First-principles data

formula  symmetry  system  theory  result
Sn$_2$Sr$_5$(001)  C2/c  8.4 Å film  vdW-DF-C09  VBM depth below vacuum 1.99 eV
W$_2$NbS$_3$Se$_3$  P3m1  vanadium on the Nb site, 1 in 4  HSE06+D3(BJ)  ΔE$_{sub}$ -0.07 eV